Calculated properties

formula & space group & case & method & remark & m_e* [m0] \\
\hline
C₂₂H₁₂S₄ & P1̄ & at 3 GPa & rVV10 & doubtful: the cell isn't fully relaxed & 2.67 \\
In2 La1 O6 Y1 & P4/mmm & - & DFT-r2SCAN & - & 0.70 \\
Hf2 S5 Se1 Ti1 & Cm & - & rev-vdW-DF2 & doubtful & 0.55 \\
naphthalene (C₁₀H₈) & - & - & DFT (LDA) & doubtful & 3.86 \\
RbVOCl4 & C2 & - & r2SCAN+D3(BJ) & doubtful & 3.09 \\
ZrS3 & P21/m & -1.5% uniaxial strain along [001] & rev-vdW-DF2 & - & 0.82 \\
Au3 Bi2 K1 Rb2 & R3̄m & +4.5% shear strain between [0001] and [11-20] & DFT-r2SCAN & - & 0.32 \\
rubidium dibromoiodide (RbIBr₂) & R3̄m & +2.4% uniaxial strain along [0001], other dimensions held & DFT-HSE06 & - & 0.73 \\